At the SG4 level, GaHfSc₂ (space group P4/mmm) shows an E_form of -0.32 eV/atom.

At the GFN1-xTB (tight binding) level, Pb3Bi2Te6 (space group R-3m) (remark: without LO-TO splitting) shows an ω_max(Γ) of 186 cm⁻¹.

At the DFT-PBEsol level, cubic Na₃Sb ([001] axis strained by +1%, remaining dimensions unchanged) (remark: without LO-TO splitting) shows an ω_max(Γ) of 164 cm⁻¹.

According to LDA (VWN), SnCuPdZn (space group I4̄m2) has a mean density of states in a window of roughly ±0.2 eV centred on EF of 0.298 states/eV per atom and a ⟨vF⟩ of 7.771 10⁵ m/s.

At the DFT-HSE06 level, ZnCdRb₂As₂ (space group P6̄m2) shows a calculated band gap of 0.34 eV.

At the PET-OMat-S (machine-learned potential) level, GaRhCa₂N (space group P4/mmm) shows an elastic constant C44 of 39.70 GPa, a Poisson's ratio νH in the Hill approximation of 0.290, a polycrystalline longitudinal elastic wave velocity vl of 5.079 km/s, an isotropic aggregate VS of 2.762 km/s and a Debye temperature (elastic) of 342.2 K.

According to DFT-PBEsol, PtIrMoTa (space group Pmmm) has a minimum optical phonon frequency ω_min at the Γ point (imaginary modes negative) of 103.9 cm⁻¹, a total EPC strength λ of 0.311 and a mean free path le of conduction electrons at 300 K of 11.38 nm.

According to DFT-r2SCAN, InLu₂Sc₆S₃ (space group C2/m) has a mass per unit volume of 5.201 g/cm³, a mean NN distance of 2.726 Å, a lattice constant a of 6.029 Å, a b lattice parameter of 10.45 Å, a c of 8.661 Å and a lattice angle β of the conventional cell of 103.7 °.

At the DFT-HSE06 level, Zn₂LaBaSb₂ (space group P3̄m1) (remark: doubtful: it includes the strain energy of another functional's geometry) shows an E_form of -0.81 eV/atom.

According to HISS, Al₂Zn₄Ba₂SiGe (space group Amm2) has a mean density of states in a window of roughly ±0.4 eV centred on EF of 0.239 states/eV per atom and a highest zone-center phonon frequency of the computed cell of 342.4 cm⁻¹.

According to DFT-HSE06, MgZn4S3Te2 (space group Cm) has a calculated band gap of 2.23 eV.

According to BEEF-vdW, AuAg₅ (space group Pmmm) has a calculated band gap of 0.00 eV.

According to PET-MAD-S 1.6 (machine-learned potential), Al3NP2 (space group P63mc) has a minimum optical phonon frequency ω_min at the Γ point (imaginary modes negative) of 69.96 cm⁻¹.

According to DFT-r2SCAN, Be₂Si₂As₃P (space group C2) has an average distance d_avg from P to the 4 nearest atoms of 2.227 Å and an average distance d_avg from As to the 4 nearest atoms of 2.305 Å.

At the PET-OMat-S (machine-learned potential) level, PtAg₉ (space group P4/mmm) shows a mean atomic volume of 17.5 Å3/atom.

At the DFT-HSE06 level, ScYO₄ (space group Cm) (pressurized to 9 GPa) shows a longest Y–neighbour distance in the first coordination sphere of 2.331 Å and a change in cell volume of -4.637 %.

According to r2SCAN+D4, Al2GaB6 (space group R-3m) has an E_form of 0.10 eV/atom.

At the mBEEF level, CdAlBiTe (space group R3m) shows a mean atomic volume of 33.5 Å3/atom.

At the DFT-r2SCAN level, Ga₂MgSe₂STe (space group P1) shows a ⟨ε∞⟩ of 6.039 and a long-wavelength index of refraction (isotropic average) of 2.458.

At the DFT (LDA) level, ScLaAs (space group P4/nmm) shows an E_form of -1.06 eV/atom.

According to PBE0-1/3, ZrNiF₆ (space group Fm3̄m) (under biaxial strain of -1.5% in the (001) plane) has a largest on-site spin moment of 1.830 μ_B, an energy relative to the unstrained structure of 5.693 meV/atom and a mean biaxial stress (tension positive) of -3.972 GPa.

According to MACE-MPA-0 (machine-learned potential), Ti₂NbSiC₄ (space group P3m1) has an isotropic shear modulus μ (Hill approximation) of 51.15 GPa, a Hill Young's modulus EH of 138.1 GPa, an elastic constant C11 of 240.8 GPa, an elastic constant C12 of 135.6 GPa, an elastic constant C13 of 106.1 GPa and an elastic constant C33 of 212.7 GPa.

According to DFT-r2SCAN, Sn₂Au₂LaBa (space group P3̄m1) (uniaxial [0001] strain of +1%) has a lattice constant a of 4.812 Å, a c of 8.695 Å, a mass per unit volume of 8.642 g/cm³, a mean NN distance of 3.021 Å, a minimum distance from Ba to its nearest neighbors of 3.685 Å and a longest Ba–neighbour distance in the first coordination sphere of 4.347 Å.

At the PET-OMat-S (machine-learned potential) level, Ga₂Co₃Ge₂ (space group Immm) (remark: without LO-TO splitting) shows an ω_max(Γ) of 272 cm⁻¹.

At the SOGGA level, HgPt₂Fe (space group P4/mmm) shows a net magnetic moment μ of 0.88 μB/atom.

According to DFT-PBEsol, NbAgKRbO₄ (space group I4̄) has an εs of 7.7.

According to DFT-PBEsol, ZnMg₇Ge₄ (space group P4̄3m) has a mean atomic volume of 20.9 Å3/atom.

At the DFT-HSE06 level, In₃ZnY₂ (space group Cm) shows a calculated band gap of 0.00 eV.

According to DFT-PBEsol, AuRhNb₆ (space group Pm3̄) has a B0 of 211 GPa.

According to HISS, Au3Cu (space group Pm-3m) (+2.4% shear strain between [110] and [001]) (remark: doubtful: the k-mesh, or the interpolation on it, may be too coarse) has a mean density of states in a window of roughly ±0.2 eV centred on EF of 0.257 states/eV per atom and a ⟨vF⟩ of 10.48 10⁵ m/s.

According to DFT-r2SCAN, PdCsO₆Cl (space group P312) has an E_form of -0.19 eV/atom.

According to TASK, Zn₃BeS₄ (space group P4̄m2) has a me* of 0.38 m_0.